formula; symmetry; case; theory; remark; result
AgAu; P-6m2, No. 187; -; WC; -; "mean Fermi velocity 12.76 10⁵ m/s; energy relative to the CuPt type structure 9.32 meV/atom"
AuIn₃; C2/m, No. 12; -0.75% biaxial strain in the (001) plane; PBEsol; doubtful; "mean Fermi velocity 9.620 10⁵ m/s; energy relative to the unstrained cell 0.532 meV/atom"
AlBNSb; P3m1, No. 156; on the lattice of AlBNAs; optB88-vdW; doubtful; mean Fermi velocity 8.618 10⁵ m/s
CoFeNiPd; Pmmm, No. 47; +3% biaxial strain in the (100) plane, other dimensions held; PBE; doubtful; mean Fermi velocity 3.585 10⁵ m/s
Pd3Ge; Pm-3m; -; LDA; -; mean Fermi velocity 2.605 10⁵ m/s
HfN (hafnium nitride); P6₃/mmc, No. 194; -; PBE; doubtful; mean Fermi velocity 5.241 10⁵ m/s
ordered Sn₀.₅Ge₀.₂₅Si₀.₂₅; R3m, No. 160; -3% uniaxial strain along [0001]; LDA; doubtful; mean Fermi velocity 4.401 10⁵ m/s
IrRu; P-6m2, No. 187; on the lattice of LiIr; SCAN; -; mean Fermi velocity 6.044 10⁵ m/s